Formula & Symmetry & Case & Theory & Phonon-limited resistivity at 300 K [μΩ cm] \\
\hline
CaZn2La & Fm-3m & - & r2SCAN meta-GGA & 31.6 \\
In3 S1 & #166 & lattice fixed to that of In3Se & r2SCAN meta-GGA & 46.1 \\